AgTlSTe [P1]
functional: PET-OMat-S (machine-learned potential)
heat of formation: -0.1 eV atom⁻¹

ScLiAg₂Cl₆ [Fm3̄m, #225]
functional: DFT-PBE
computed electronic band gap: 1.6 eV

AlBSb2 [R3m]
functional: DFT-r2SCAN
length of lattice vector a: 4.032 Å
c: 20.31 Å
density ρ: 4.902 g/cc
mean nearest-neighbour distance: 2.398 Å
min. B–1NN distance: 2.295 Å
maximum distance from B to its first-shell neighbors: 2.434 Å

ScInCs₂H₆ [Fm3̄m, #225], lattice fixed to that of Cs₂InAlH₆
functional: DFT-r2SCAN
effective mass of electrons: 0.72 m₀

WMoSe4 [P-3m1], at 1.5 GPa
functional: DFT (LDA)
effective mass of electrons: 0.51 m₀

Bi₂O₂S [I4/mmm, #139]
functional: PET-MAD-S 1.6 (machine-learned potential)
elastic tensor component C11: 173.0 GPa
elastic tensor component C12: 73.81 GPa
elastic tensor component C13: 44.37 GPa
elastic tensor component C33: 145.2 GPa
elastic tensor component C44: -1.93 GPa

Al₃PdNiNd [P6₃/mmc, #194], under biaxial strain of -1% in the (0001) plane
functional: SevenNet-0 (machine-learned potential)
strain energy: 1.978 meV/atom
direction-averaged in-plane stress σip (positive for tension): -1.854 GPa

NiGe [Pm3̄m, #221]
functional: PET-OMat-S (machine-learned potential)
remark: without LO-TO splitting
highest optical phonon frequency at Γ: 135 cm^-1

ordered Hf₀.₅Ti₀.₅SeTe, sheet, uniaxial strain of +2.4% in the sheet plane, transverse to the shortest primitive vector
functional: DFT-PBE
vacuum work function: 5.0 eV

MgCu3Cd2O6 [P4mm], at 3 GPa
functional: rev-vdW-DF2
length of lattice vector a: 3.896 Å
c: 9.595 Å
density ρ: 6.108 g/cc
mean nearest-neighbour distance: 2.018 Å
mean Cu-site bond distance (CN = 4): 1.978 Å

NbYO₄ [P4/nbm, #125]
functional: DFT-PBE
effective mass of electrons: 3.61 m₀

rutile HfO2 [P42/mnm]
functional: DFT-PBE
computed electronic band gap: 4.0 eV
measured: HfO2 (phase not stated): band gap = 5.6 eV (approximate, gate dielectric)